Computed values

r²SCAN+rVV10 run on amorphous SiO2 with 4.1 OH per nm², RuO4 adsorbed on a full inhibitor layer of 2,2,6,6-tetramethyl-3,5-heptanedione (enol) (bound by Hthd + OH* → C11H19O2* + H2O; 1.4 per nm²), 1.45 nm² cell (remark: not checked against measurements; one patch of a glass that a learned potential made; the reference layer relaxed to a lower form; the slab has a lower form) finished: energy of molecular adsorption, with negative values meaning bound = -0.50 eV
optB88-vdW//r²SCAN+rVV10 run on clean tungsten (110) surface, H2O adsorbed on a full inhibitor layer of butanethiol (bound by BuSH → C4H9* + S* + ½ H2; 2.7 per nm²), 1.48 nm² cell (remark: r2SCAN+rVV10 missed its lab check on layers' densities and losses; includes a rearrangement of the surface) finished: energy of molecular adsorption, with negative values meaning bound = -0.56 eV